First-principles data

Compound, Space group, System, Method, Isotropic ¹⁴N hyperfine coupling a [MHz], Axial ¹⁴N hyperfine coupling b (A∥ = a + 2b) [MHz], Quadrupole coupling eQVzz/h of ¹⁴N [MHz], Net spin on the atom (in its Voronoi cell) [electrons]
wurtzite AlN, P63mc, "Li on Al's site next to a vacancy of N, charge 0, spin 1/2, about Cs symmetry, nucleus: N with 4 Al at 1.85 to 1.91 Å, 1.85 Å from the atom with the most spin, mean of 2 alike, the lower in isotropic coupling's size of 2 such", DD-PBE0 on HSE06 geometries, 5.48, 1.49, 0.47, 0.028